First-principles data

## trigonal RbLiGeF6 (space group P312), +1% (11-20) biaxial strain
r2SCAN meta-GGA results
average volume per atom: 15.5 A^3/atom

## triclinic C17H15PO4 (space group P1)
rVV10 results
remark: doubtful: the cell isn't fully relaxed
average volume per atom: 9.4 A^3/atom